Simulation summary

We ran optB88-vdW//rev-vdW-DF2 on the (110) surface of Mo5Si3 (I4/mcm) (outer planes as cut: Si2/Mo2/Si/Mo2 at depths of 0.0/1.0/1.1/2.1 Å, axes: 9.7 × 9.7 × 4.9 Å) (remark: not checked against measurements) and found that its surface energy per unit area (at mid-range chemical potentials) is 2.03 J m-2. When Ce-doped tetragonal ZrO2 (P42/nmc) with 6.25% of the cation sites substituted (epitaxially strained to the (001) plane of the polar phase at -2% biaxial strain, in its own lowest-energy orientation, single Zr30Ce2O64 SQS) is calculated with HSE06 on r2SCAN+rVV10 geometries (remark: not checked against measurements), the theoretical electronic band gap (counting any defect levels) is 4.35 eV. We ran r2SCAN-D4//ωB97X-D3(BJ) on the process Ta(SiCl3)Cl4(g) + e⁻ → Ta(SiCl3)Cl3(g) + Cl⁺(g) + 2e⁻ (remark: not checked against measurements) and found that its thermodynamic threshold energy at 0 K is 16.88 eV. When the reaction [C4H4N]* + MoCl5 → Cl* + [C4H4N]MoCl4 at a full inhibitor layer of pyrrole (bound by pyrrole + OH* → C4H4N* + H2O; 2.7 per nm²), less one molecule per cell, on OH-terminated amorphous Al2O3 (7.2 OH nm⁻²) (1.11 nm² supercell, gas pressure 10 Pa) is calculated with transition-state theory on optB88-vdW//r2SCAN+rVV10 (remark: not checked against measurements; from a constrained structure, not a true saddle; in the adsorbed product the ligand only bridges to the surface; one patch of a glass that a learned potential made; the slab has a lower form; with estimated vibrations), the log10 of the rate constant of the reverse reaction in s⁻¹ at 400 °C is 11.5. When an unsupported (101) nanosheet comprising 6 cationic layers of orthorhombic Pca21-ZrO2 (P ∥ c, F⁻(ads) on the P+ face and substitutional F_O on the P− face, 1 of each per 37 Å² cell) is calculated with HSE06 on r2SCAN+rVV10 geometries (remark: not checked against measurements), the surface energy per unit area (mean of both faces, relative to the crystal and free HF and H2O at 0 K) is 0.92 J m-2, the formation energy relative to bulk monoclinic P21/c and gas-phase HF and H2O at 0 K is 419.1 meV per cation, the E_rel of the parent crystal (reference: bulk monoclinic P21/c) is 62.7 meV per cation, the reaction energy per pair of surface charges added to the bare film, consuming HF and releasing H2O (negative = favorable) is -3.537 eV, the vacuum level of the positively polarized surface relative to the negatively polarized surface is -0.80 eV and the IE shift vs. bare film (from bulk Ev, avg. of both faces) is 0.78 eV. When an In atom (with a share of the trapped electrons; neighbours O at 2.10, 2.26, 2.31, 2.42 and 2.53 Å; nearest metal Zn at 2.70 Å; 2.94 Å from the defect) at interstitial H (charge -1; as a hydroxyl; nearest metals Zn at 2.5 Å, In at 2.9 Å, Ga at 3.3 Å, Ga at 3.4 Å and Zn at 3.6 Å) in amorphous InGaZnO4 of low density (4.75 g/cm³) is calculated with DFT-r2SCAN (remark: such values missed their lab check, which had only other elements; a learned potential made the glass; it may ionize in a larger cell; metals trap two of the electrons, and in HSE06 such forms are almost never as stable as charge +1), the nuclear quadrupole interaction constant C_Q(¹¹⁵In) is -341 MHz and the EFG tensor asymmetry is 0.61. When the gas-phase dissociative ionization e⁻ + V(NMe2)3 → V(NMe2)2⁺ + NMe2 + 2 e⁻ is calculated with B2GP-PLYP-D3(BJ)//ωB97X-D3(BJ) (remark: not checked against measurements; spin-contaminated), the thermodynamic threshold energy at 0 K is 9.07 eV. When the substitution equilibrium [La(H2O)9]³⁺ + F⁻ ⇄ [LaF(H2O)8]²⁺ + H2O in aqueous medium is calculated with PBE0-D3(BJ)/SMD//B3LYP-D4 with no outer waters (remark: the same calculation in ωB97M-V/SMD missed its lab check; the method's mean absolute error on like measurements is 8.8 log units), the log10 of the stability constant at 25 °C is 14.6. When LaPt (Cmcm) (r2SCAN structure, axes a < c < b) is calculated with PBEsol + Boltzmann transport with a constant mean free path (remark: the same calculation in r2SCAN missed its lab check), the Hall carrier concentration nH at 295 K (from the magnitude of the mean RH) is 8.23 ×10²² cm⁻³ and the Hall mobility at 295 K divided by the mean free path in nm is 0.667 cm²/(V s). When the dissociation of C2H5* into C2H4* and H* on the Al-terminated RuAl(100) surface precovered with 9.3 Al atoms/nm² (slab cell with a surface area of 1.07 nm²) is calculated with harmonic transition-state theory on r2SCAN+rVV10//rev-vdW-DF2 (remark: the same calculation in rev-vdW-DF2 missed its lab check on clean surfaces' barriers), the log10 of the rate constant of the forward reaction in s⁻¹ at 200 °C is -2.4, the log10 of the rate constant of the forward reaction in s⁻¹ at 300 °C is 0.1, the log10 of the rate constant of the forward reaction in s⁻¹ at 400 °C is 1.9 and the log₁₀(k_−1/s⁻¹), reverse step, per site with θ = 1 for each reacting adsorbate, T = 300 °C is 2.7. When CH3CH(CH2)NC(CH3)NCH(CH3)CH3 adsorbed on Al-terminated theta-CuAl2(001) is calculated with rev-vdW-DF2, the nearest surface Al distance from adsorbate C is 2.04 Å, the nearest surface Al distance from adsorbate N is 1.94 Å, the length of the longest C-C bond within the adsorbed species is 1.54 Å and the r_max(C–N), adsorbate-internal bonds is 1.50 Å. We ran r2SCAN on r2SCAN+rVV10 geometries on the reaction Si-N + CH3OH → Si-OCH3 + H-N of one molecule with one Si-N bond in hydrogenated amorphous SiCN with 39 atomic percent hydrogen (simulated as Si36N22C28H54) (one site selected as typical, initial bond length 1.77 Å, attacked Si linked to 1 N and 3 C, leaving-group N to 3 Si at 113° and 119° to the bond being broken) (remark: not checked against measurements; the glass is a bond-switching model) and found that its insertion energy of the intact molecule from the gas phase to a site beside the bond in the empty glass is -0.07 eV.